Simulation summary

Formula & Case & Theory & Result \\
\hline
the second intermediate in the aqueous cleavage of the Si-O bond of Si(NHSiH3)2(OH)-OSiH3 (a cluster model of silicon oxynitride) by HF with H3O⁺ & 3 further explicit waters, etchant at 1 mol/L, its parts already together, associative path; at this point: adduct & ωB97M-V/SMD//B3LYP-D4 & WBI of the Si–O bond to the leaving group 0.70; intrinsic atomic orbital partial charge on the central silicon atom 1.89 e; IAO charge q(O) of the leaving atom -1.02 e; Wiberg bond index of the newly formed Si–F bond 0.60 \\
first intermediate in the aqueous cleavage of the Si-O bond of Si(CH3)(OH)2-OH (a cluster model of a low-k organosilicate) by HF2⁻ & 3 further explicit waters, etchant at 1 mol/L, associative path; at this point: adduct & ωB97M-V/SMD//B3LYP-D4 & WBI of the Si–O bond to the leaving group 0.51; intrinsic atomic orbital partial charge on the central silicon atom 1.82 e; IAO charge q(O) of the leaving atom -0.84 e; Wiberg bond index of the newly formed Si–F bond 0.44 \\
intermediate in the aqueous cleavage of the Si-O bond of Si(CH3)3-OSiH3 (a cluster model of a low-k organosilicate) by HF & 3 further explicit waters, etchant at 1 mol/L, associative path; at this point: adduct & ωB97M-V/SMD//B3LYP-D4 & WBI of the Si–O bond to the leaving group 0.46; intrinsic atomic orbital partial charge on the central silicon atom 1.53 e; IAO charge q(O) of the leaving atom -1.01 e; Wiberg bond index of the newly formed Si–F bond 0.32 \\
the first intermediate in the aqueous cleavage of the Si-O bond of Si(CH3)(OH)2-OH (a cluster model of a low-k organosilicate) by HF & 3 further explicit waters, etchant at 1 mol/L, associative path; at this point: adduct & ωB97M-V/SMD//B3LYP-D4 & WBI of the Si–O bond to the leaving group 0.54; intrinsic atomic orbital partial charge on the central silicon atom 1.82 e; IAO charge q(O) of the leaving atom -0.91 e; Wiberg bond index of the newly formed Si–F bond 0.45 \\
third transition state in the aqueous cleavage of the Si-O bond of Si(OSiH3)2F-OSiH3 (a cluster model of SiO2) by HF with HCl & 3 further explicit waters, etchant at 1 mol/L, its parts already together, associative path; at this point: Si-O breaks & ωB97M-V/SMD//B3LYP-D4 & WBI of the Si–O bond to the leaving group 0.20; intrinsic atomic orbital partial charge on the central silicon atom 2.01 e; IAO charge q(O) of the leaving atom -0.86 e \\
fourth intermediate in the aqueous cleavage of the Si-O bond of Si(NH2)2(OH)-OSiH3 (a cluster model of silicon oxynitride) by water (helped by H3PO4) & 3 further explicit waters, etchant at 1 mol/L, associative path; at this point: adduct & ωB97M-V/SMD//B3LYP-D4 & WBI of the Si–O bond to the leaving group 0.54; intrinsic atomic orbital partial charge on the central silicon atom 1.79 e; IAO charge q(O) of the leaving atom -1.01 e \\
second intermediate in the aqueous cleavage of the Si-O bond of SiF3-OSi(OSiH3)3 (a cluster model of SiO2) by acid hydrolysis with H3O⁺ & 3 further explicit waters, etchant at 1 mol/L, associative path; at this point: adduct & ωB97M-V/SMD//B3LYP-D4 & WBI of the Si–O bond to the leaving group 0.67; intrinsic atomic orbital partial charge on the central silicon atom 2.02 e; IAO charge q(O) of the leaving atom -1.01 e \\
first transition structure for scission of the Si-O bond of Si(OH)2F-OSi(OH)3, a molecular model of SiO2, by the F⁻ ion in water & 3 further explicit waters, etchant at 1 mol/L, associative path; at this point: Si-F forms & ωB97M-V/SMD//B3LYP-D4 & WBI of the Si–O bond to the leaving group 0.70; intrinsic atomic orbital partial charge on the central silicon atom 1.96 e; IAO charge q(O) of the leaving atom -1.03 e; Si-F WBO (bond being formed) 0.22 \\
1st TS of Si-O scission in SiO2 wet etching (etchant HF, water solvent, cluster model Si(OSiH3)(OH)2-OSiH3) & 3 further explicit waters, etchant at 1 mol/L, associative path; at this point: Si-F forms and 2 H transfers & ωB97M-V/SMD//B3LYP-D4 & WBI of the Si–O bond to the leaving group 0.69; intrinsic atomic orbital partial charge on the central silicon atom 1.90 e; IAO charge q(O) of the leaving atom -1.02 e; Si-F WBO (bond being formed) 0.25 \\
first transition state in the aqueous cleavage of the Si-O bond of SiF3-OSi(OH)3 (a cluster model of SiO2) by HF with HCl & 3 further explicit waters, etchant at 1 mol/L, its parts already together, associative path; at this point: Si-F forms and H transfer & ωB97M-V/SMD//B3LYP-D4 & WBI of the Si–O bond to the leaving group 0.75; intrinsic atomic orbital partial charge on the central silicon atom 2.10 e; IAO charge q(O) of the leaving atom -1.02 e; Si-F WBO (bond being formed) 0.20 \\
second intermediate in the aqueous cleavage of the Si-O bond of Si(OH)F2-OSi(OH)3 (a cluster model of SiO2) by HF2⁻ with NH4⁺ & 3 further explicit waters, etchant at 1 mol/L, its parts already together, associative path; at this point: adduct & ωB97M-V/SMD//B3LYP-D4 & WBI of the Si–O bond to the leaving group 0.55; intrinsic atomic orbital partial charge on the central silicon atom 1.95 e; IAO charge q(O) of the leaving atom -1.03 e \\
fourth transition state in the aqueous cleavage of the Si-O bond of SiF3-OH by H3PO4 & 3 further explicit waters, etchant at 1 mol/L, associative path; at this point: Si-O breaks & ωB97M-V/SMD//B3LYP-D4 & WBI of the Si–O bond to the leaving group 0.04; intrinsic atomic orbital partial charge on the central silicon atom 2.04 e; IAO charge q(O) of the leaving atom -0.72 e \\